Calculated properties

With HSE06+D3(BJ), we obtain for a 2D sheet of NbMo2Se6 (Cm) (2L) a DOS within ~0.2 eV of EF of 0.350 states/eV per atom.
With r2SCAN, we obtain for the (10-10) face of magnesium nitride (Mg3N2) (P63/mmc) (9.0 Å slab) a specific surface energy of 1.42 J/m^2.
With HSE06, we obtain for the (010) surface of Ag2SnSe2Te (Cmc21) (11.3 Å film) a calculated band-gap energy of 1.39 eV.
With r2SCAN, we obtain for LaZnGa3 (I4mm) a DOS within ~0.4 eV of EF of 0.245 states/eV per atom.